According to HSE06+D3(BJ)-ATM, CdZn3S2O2 [Amm2] (remark: doubtful: it includes the strain energy of another functional's geometry) has an energy of mixing from CdZn3O4 and CdZn3S4 in the Amm2 structure of 8.511 meV/atom.